Simulation summary

[r²SCAN ΔSCF on r²SCAN+rVV10 geometries] (0001) face of wurtzite-structure ZnO after hydroxylation, carrying 5.6 OH bridges per nm², surface Zn atom (bonded to 3 O, and to N of the adsorbate; 1.0 Å below the adsorbate-free surface's top heavy atom) beside intact adsorbed HfCp(NMe2)3, coverage 0.92 per nm² (remark: its lab check passed, but had no case like this; the slab has an unscreened polarization field; partly dissociated, with a bond stretched by over 18%; a bond of the surface opens; less sure, as electrons probably drifted into a level that the hole pulls down): Zn 2p3/2 XPS shift due to final-state effects, measured from the substrate's own peak = 0.00 eV